Simulation summary

Task: estimate the PBE result for a 2D slab of InTe.
Answer: mean distance to the nearest neighbour 2.851 Å, height between the outermost atoms 5.600 Å, lattice constant a 4.375 Å and mean distance from the Te site to its 3 nearest neighbours 2.883 Å

Q: What does PET-OMat-S (machine-learned potential) give for RuNbO4 (Cmmm)?
A: The shear modulus (Hill average) is 78.61 GPa and the Young's modulus (Hill average) is 210.3 GPa.